DFT results

With HISS, we obtain for Fe2PtPd (space group P4/mmm, No. 123) (+0.8% biaxial strain parallel to (001)) (remark: doubtful: it relaxed to a cell whose proportions differ from the given one's by over 8%; without LO-TO splitting) a maximum zone-center phonon frequency (no LO-TO splitting) of 221 cm⁻¹.